Simulation summary

Task: estimate the HSE06 on r2SCAN+rVV10 geometries result for polar orthorhombic (Pca21) HfO2 with Sr on 6.25% of the cation sites and compensating vacancies on 3.12% of the O sites, with the dopants filling adjacent cation planes in turn, normal to the polar phase's b axis (stress-free, Hf30Sr2O62 cell, uniform polarization reversal with the polar and spacer layers swapping roles).
Answer: calculated energy gap (at the transition state) 5.05 eV

Q: What does RPBE on rescaled rev-vdW-DF2 geometries give for a layer of atomic H on the Si-terminated C54-TiSi2(111) surface (axes a < b < c, 10.3 H atoms/nm²) (remark: the same calculation in rev-vdW-DF2 missed its lab check on pure metals; the clean surface is partly reconstructed; the layer reconstructs the surface, and other reconstructions may be lower)?
A: The mean adsorption energy per H atom (H taken from gaseous ½ H2, negative if exothermic) is -0.04 eV.